Calculated properties

With DFT-r2SCAN, we obtain for monazite-type LaVO4 (600 K) a frequency below which heat is carried (50%) of 58 cm-1 and a frequency below which heat is carried (90%) of 394 cm-1. With DFT-r2SCAN, we obtain for ZrTi2Ni9 (space group R-3m) a highest mode slope of 2.8 cm-1/GPa, a highest mode Gruneisen parameter of 1.92, a least Gruneisen parameter of modes from 50 cm-1 of 1.4 and a bulk modulus of 203 GPa. With r²SCAN+rVV10, we obtain for Zn(NH3)CO3 (space group Pna21) a rms displacement along one axis at 298 K (Zn) of 0.143 Å, a rms displacement along one axis at 298 K (C) of 0.130 Å, a rms displacement along one axis at 298 K (O) of 0.158 Å, a rms displacement along one axis at 298 K (N) of 0.164 Å and a rms displacement along one axis at 298 K (H) of 0.236 Å. Calculations on CoInTiS3 (space group P21/m) with r²SCAN+rVV10 yield a formation energy of -0.95 eV per atom. With HSE06 with spin–orbit coupling, we obtain for conduction electrons in C7H7MgNO6 (space group C2/c) a highest power factor over relaxation time (300 K) of 8.5 ×10¹⁰ W/(m K² s), a highest power factor over relaxation time (600 K) of 13 ×10¹⁰ W/(m K² s) and a highest power factor over relaxation time (900 K) of 14 ×10¹⁰ W/(m K² s). Calculations on CuAlGeS4 (space group I-4) with DFT-r2SCAN (remark: signs depend on the cell's orientation) yield a piezoelectric stress coefficient (e14) of -0.07 C/m², a piezoelectric stress coefficient (e15) of 0.09 C/m², a piezoelectric stress coefficient (e31) of 0.08 C/m² and a piezoelectric stress coefficient (e36) of -0.17 C/m². Calculations on β-TcCl3 (600 K) with r²SCAN+rVV10 yield a median free path (heat carriers) of 23 nm, a median speed (heat carriers) of 2.7 km/s and a median lifetime (heat carriers) of 7.2 ps. With HSE06 with spin–orbit coupling, we obtain for valence-band holes in orthorhombic PdS2 a Seebeck coefficient at 600 K (doping 1e+18 per cm³) of 581 μV/K, a Seebeck coefficient at 600 K (doping 1e+19 per cm³) of 385 μV/K, a Seebeck coefficient at 600 K (doping 1e+20 per cm³) of 194 μV/K and a Seebeck coefficient at 600 K (doping 1e+21 per cm³) of 53 μV/K. With r²SCAN+rVV10, we obtain for CaBiCuSe3 (space group P21/m) (remark: without LO-TO splitting) a highest zone-center phonon frequency of 184 cm⁻¹. Calculations on Mg2P2Se6 (space group C2/m) with r²SCAN+rVV10 and r²SCAN yield a strongest infrared line of 216 cm-1, a strongest infrared line's intensity of 658 km/mol, a total infrared intensity of 2364 km/mol and a highest polar longitudinal frequency of 459 cm-1. With HSE06 with spin–orbit coupling, we obtain for holes in CuGeON (space group Pmc21) a Seebeck coefficient at 300 K (doping 1e+18 per cm³) of 564 μV/K, a Seebeck coefficient at 300 K (doping 1e+19 per cm³) of 367 μV/K, a Seebeck coefficient at 300 K (doping 1e+20 per cm³) of 178 μV/K and a Seebeck coefficient at 300 K (doping 1e+21 per cm³) of 36 μV/K. With r²SCAN with spin–orbit coupling, we obtain for electrons in Ba(PF6)2 (space group P-4m2) a highest power factor over relaxation time (300 K) of 3.4 ×10¹⁰ W/(m K² s), a highest power factor over relaxation time (600 K) of 9.3 ×10¹⁰ W/(m K² s) and a highest power factor over relaxation time (900 K) of 16 ×10¹⁰ W/(m K² s). With HSE06 with spin–orbit coupling, we obtain for AgScSeS (space group R3m) a undoped Seebeck coefficient with scattering by density of states (900 K) of 816 μV/K. With r²SCAN with spin–orbit coupling, we obtain for conduction electrons in Ag8SF6 (space group R-3) (remark: The undoped crystal's own electrons and holes change the coefficient by 10 μV/K or more up to 10¹⁹ per cm³ at 600 K and up to 10¹⁹ at 900 K, and the second set's often at heavier doping and lower temperature too. Those values hang on the gap, and on giving electrons and holes the same relaxation time. r2SCAN usually makes a gap too narrow. HSE06 gives these bands a gap of 1.08 eV) a Seebeck coefficient at 900 K (doping 1e+18 per cm³) of -146 μV/K, a Seebeck coefficient at 900 K (doping 1e+19 per cm³) of -160 μV/K and a Seebeck coefficient at 900 K (doping 1e+20 per cm³) of -143 μV/K. Calculations on CaBi2B4O10 (space group P-1) with DFT-r2SCAN yield a strongest infrared line of 1260 cm-1, a strongest infrared line's intensity of 1821 km/mol, a total infrared intensity of 16679 km/mol and a highest polar longitudinal frequency of 1497 cm-1. Calculations on La(SeO3)F (space group P21/m) with DFT-r2SCAN yield a mean phonon frequency (La) of 138 cm-1, a mean phonon frequency (Se) of 249 cm-1, a mean phonon frequency (O) of 399 cm-1 and a mean phonon frequency (F) of 196 cm-1. With DFT-r2SCAN, we obtain for NbPtGa (space group F-43m) a mean on site force constant (Nb) of 244 N/m, a mean on site force constant (Pt) of 244 N/m and a mean on site force constant (Ga) of 135 N/m. Calculations on RbIn5S8 (space group C2/m) with DFT-r2SCAN yield a highest polar longitudinal frequency of 359 cm-1. Calculations on Lu2Si2O7 (space group P43212) with DFT-r2SCAN yield a rms displacement at 298 K (Lu, c) of 0.061 Å, a rms displacement at 298 K (Lu, perpendicular to c) of 0.060 Å, a rms displacement at 298 K (Si, c) of 0.061 Å, a rms displacement at 298 K (Si, perpendicular to c) of 0.058 Å, a rms displacement at 298 K (O, c) of 0.078 Å and a rms displacement at 298 K (O, perpendicular to c) of 0.078 Å. Calculations on ZnSc2GeO6 (space group R3) (300 K) with DFT-r2SCAN yield a frequency below which heat is carried in 100 nm grains (50%) of 83 cm-1 and a frequency below which heat is carried in 100 nm grains (90%) of 259 cm-1. With DFT-r2SCAN, we obtain for BaGdO2 (space group R-3m) a vibrational free energy (50 K) of 40 meV/atom, a vibrational free energy (100 K) of 37 meV/atom, a vibrational free energy (200 K) of 21 meV/atom, a vibrational free energy (298 K) of -5 meV/atom, a vibrational free energy (600 K) of -124 meV/atom and a vibrational free energy (1000 K) of -342 meV/atom. Calculations on BaIn2O4 (space group P21/m) with DFT-r2SCAN yield a highest mode slope of 9.0 cm-1/GPa, a highest mode Gruneisen parameter of 1.81, a least Gruneisen parameter of modes from 50 cm-1 of 0.5 and a bulk modulus of 110 GPa. Calculations on MgZn3S4 (space group I-42m) with DFT-r2SCAN yield a mean on site force constant (Mg) of 121 N/m, a mean on site force constant (Zn) of 109 N/m and a mean on site force constant (S) of 149 N/m. Calculations on spinel CoRh2O4 with r²SCAN+U and HSE06 yield a strongest infrared line of 523 cm-1, a strongest infrared line's intensity of 3841 km/mol, a total infrared intensity of 4138 km/mol and a highest polar longitudinal frequency of 646 cm-1.